With optB88-vdW//rev-vdW-DF2, we obtain for the reaction MoH2(EtCp)2* + O* → MoH2(cyclo[C(CH2CH2)CHCHCHCH])(EtCp)* + OH* on Mo(110) precovered with 9.1 O per nm² (1.75 nm² cell) (remark: the same calculation in rev-vdW-DF2 missed its lab check on clean surfaces' barriers; the clean surface's cell may differ in width) a ΔE_TS relative to the clean surface (gas-phase reference for both) of 2.00 eV.
Calculations on the reaction Ru(chd)(CO)3* → Ru(chd)(CO)2* + CO* on Ru(10-15) precovered with 5.9 O per nm² (1.69 nm² cell, chd: 1,3-cyclohexadiene) with optB88-vdW//rev-vdW-DF2 (remark: the same calculation in rev-vdW-DF2 missed its lab check on clean surfaces' barriers; the layer rearranges into a higher form than its reference, and a lower one may exist; the search may have missed a lower arrangement of the layer; it binds differently on the clean surface) yield a ΔE_TS relative to the clean surface (gas-phase reference for both) of 1.20 eV.
With r2SCAN+rVV10//rev-vdW-DF2, we obtain for CH3CH2I* → CH2CH2I* + H* on Cp-precovered Ir(111) (1.9 Cp/nm²) (1.61 nm² cell) (remark: the same calculation in rev-vdW-DF2 missed its lab check on clean surfaces' barriers; the layer has a lower arrangement that the search missed; the clean surface's cell may differ in width; further bonds break past the saddle) a ΔE_TS relative to the clean surface (gas-phase reference for both) of 0.33 eV.
With r2SCAN+rVV10//rev-vdW-DF2, we obtain for the surface reaction Rh(CH2CHCH2)(CO)2_ads → Rh(CO)2_ads + CH2CHCH2_ads on Rh(211) with a H precoverage of 11.2 × 10¹⁴ atoms/cm² (1.07 nm² cell) (remark: the same calculation in rev-vdW-DF2 missed its lab check on clean surfaces' barriers; the slab's lower magnetic state isn't used; it binds differently on the clean surface; the clean surface's value is doubtful) a ΔE_TS relative to the clean surface (gas-phase reference for both) of 1.40 eV.